Computed values

r²SCAN run on Zr5S8 in C2/m finished: E_form = -1.8 eV per atom
r²SCAN+rVV10 run on Ta₂RhSe₆ in C2/m, no. 12 finished: E_form = -0.8 eV per atom
r²SCAN+rVV10 run on K₃YI₆ in R3̄, no. 148 finished: E_form = -1.6 eV per atom
r²SCAN run on LaBiAl₂O₆ in Imm2, no. 44 finished: E_form = -2.9 eV per atom